Simulation summary

PBEsol+D3 predicts that a neutral As interstitial in In5GaP4As2 (P3m1) (36-atom cell) (remark: doubtful) has a net spin moment of the cell of 0.349 μB and a largest spin moment on one atom of 0.041 μB.
DFT (r2SCAN) predicts that a neutral Y vacancy (site 2 of 2) in Y2ScInN4 (Pmm2) (32-atom cell) (remark: doubtful: the moment doesn't fit the electron count, so bands are partly filled on this k-mesh) has a net spin moment of the cell of 2.16 μB and a largest spin moment on one atom of 0.377 μB.
DFT (PBEsol) gives Sb substituting for S in LiAgAl2S4 (I-4) (1 in 16) (remark: doubtful) a net spin moment of the cell of 0.333 μB and a largest spin moment on one atom of 0.084 μB.
r2SCAN+D3(BJ) gives the neutral Br vacancy in ordered GaTeBr0.5I0.5 (Cm) (cell size N_atoms = 36) a net spin moment of the cell of 1 μB and a largest spin moment on one atom of 0.272 μB.
DFT (PBEsol) predicts that Cr substituting for B in chalcopyrite CuBSe2 (I-42d) (1 in 10) has a net spin moment of the cell of 3 μB and a largest spin moment on one atom of 2.827 μB.
mTASK gives Zn incorporated on the Ga sublattice in GaAl2B2N5 (Imm2) (1 out of 5) a net spin moment of the cell of 0.997 μB and a largest spin moment on one atom of 0.303 μB.
r2SCAN+D4 gives Bi incorporated on the Se sublattice (site 1 of 2) in Cu3PS2Se2 (Pmn21) (1 out of 8) a net spin moment of the cell of 1 μB and a largest spin moment on one atom of 0.196 μB.
optB88-vdW gives Cr substituting for Mo in MoCuAl4 (P4/mmm) (1 in 4) (remark: doubtful) a net spin moment of the cell of 2.228 μB.